| Formula | System | Functional | Remark | Result |
|---|---|---|---|---|
| perovskite compound BaTiO<sub>3</sub> | (111) film biaxially strained by 0%, R3m structure, pseudo-cubic cell with a ≤ b ≤ c, single domain, clamped at constant strain, 0 K | DFT (LDA) | the same calculation in r2SCAN+rVV10 missed its lab check; functionals give different space groups; the cell is polar, so this may be a frozen ferroelectric's response | mean static permittivity 91.3; static permittivity normal to the film 105; static permittivity along a 103; static permittivity along b 84.2; static permittivity along c 86.7 |
| monoclinic (P21/c) HfO<sub>2</sub> with Ta on 12.5% of cation sites and N on 6.25% of anion sites | zero stress, one Hf<sub>28</sub>Ta<sub>4</sub>O<sub>60</sub>N<sub>4</sub> special quasirandom structure (SQS) | DFT-r2SCAN | - | mean static permittivity (at fixed strain) 19.2; lowest principal static permittivity (at fixed strain) 15.6; middle principal static permittivity (at fixed strain) 20.7; highest principal static permittivity (at fixed strain) 21.4 |
| polar orthorhombic (Pca21) Hf0.5Zr0.5O2 with Lu on 3.12% of the cation sites and Ta on 3.12% of the cation sites | stress-free, one quasi-random Hf15Zr15LuTaO64 cell | DFT-HSE06 | - | mean static permittivity (at fixed strain) 22.9; static permittivity along the long axis a (at fixed strain) 19.9; static permittivity along b (at fixed strain) 24.8; static permittivity along the polar axis c (at fixed strain) 23.9 |
| tetragonal (P42/nmc) Hf0.5Zr0.5O2 | clamped to the polar phase's (101) plane at -1% biaxial strain, in its own lowest orientation, one quasi-random Hf16Zr16O64 cell | r²SCAN+rVV10 | this method missed its lab check | mean static permittivity (at fixed strain) 49.6; static permittivity normal to the film (at fixed strain, with its fourfold axis at about 45° to the film's normal) 45.9; lowest principal static permittivity (at fixed strain) 17.5; middle principal static permittivity (at fixed strain) 61.0; highest principal static permittivity (at fixed strain) 70.3 |